ordered In₀.₅Al₀.₅N [Pmc2₁], (010) slab, film thickness 17.4 Å by GGA-PBE -> theoretical E_g 0.89 eV [experiment: In0.5Al0.5N (alloy, wurtzite, P63mc): optical gap = 2.56 eV (film, sputtered on sapphire, degenerate n-type 10^20-10^21 cm-3, Burstein-Moss shifted)]
MoPt₂ [Immm], (010) slab, film thickness 7.9 Å by GGA-PBE -> vacuum work function 4.87 eV
WRuO4 [Cmmm], (010) surface, 13.7 Å film by PW91 -> γ_surf 0.99 J m-2
PbSn4Se5 [I4/mmm] by MACE-MPA-0 (machine-learned potential) -> C44 10.09 GPa, Hill-averaged Poisson ratio 0.314, isotropic aggregate V_P 3.389 km s⁻¹, S-wave velocity of the polycrystalline material 1.764 km s⁻¹, Debye temperature from elastic constants 193.2 K
BaSr2O3 [P-3m1], (10-10) surface, 9.6 Å film by HSE06@PBE -> theoretical smallest valence-to-conduction band gap at the same k-point 2.280 eV
rutile VO₂ by PBE+U -> electronic DOS in a window of about ±0.2 eV centered on the Fermi energy 0.668 states/eV per atom, spin polarization near E_F 100 %, largest atomic spin magnetic moment 1.197 μB
Mg3CdZn2O6 [Pm], neutral Mg vacancy (site 1 of 3), 24-atom cell by GGA-PBE -> average nearest-neighbor outward relaxation at the defect site 0.254 angstrom, max. displacement of host atoms 0.330 angstrom
wurtzite CdTe [P6₃mc], (101̄0) slab, film thickness 12.1 Å by PET-OMAD-S+D3(BJ) (machine-learned potential) -> γ_surf 0.44 J m-2
ordered InTe₀.₅Se₀.₅ [P6₃mc] by PBEsol+D3 (remark: doubtful: the gap is so narrow that the bands may be crossed or inverted) -> theoretical smallest valence-to-conduction band gap at the same k-point 0.045 eV
thortveitite-type Mg2As2O7 [C2/m], (110) surface, 5.1 Å film by HSE06@PBE -> electron affinity 3.75 eV
Sc₂Ge₂S₅ [P3̄m1] by DFT-LDA (remark: doubtful: it includes the strain energy of another functional's geometry) -> enthalpy of formation -1.24 eV atom⁻¹
GeHfSiN4 [P21/m] by LAK -> theoretical E_g 2.90 eV
TaWTe₄ [P6̄m2], neutral missing Ta atom, 24-atom simulation cell, with respect to the elemental phases by rev-vdW-DF2 -> formation enthalpy 1.95 eV
Ga₂AlP₂As [Cm] by GGA-PBEsol -> cell length a 12.94 angstrom, cell parameter along the b axis 3.907 angstrom, cell parameter along the c axis 5.515 angstrom, theoretical density 3.992 g/cm^3, mean nearest-neighbour distance 2.371 angstrom, ∠(a, c) of the conventional cell 115.2 deg
Na₃OCl [Pm3̄m] by DFT-LDA -> conduction-band effective mass 0.34 m0
TiSi2-type TiGe₂, (100) slab, film thickness 4.9 Å by GGA-PBE -> vacuum work function 4.46 eV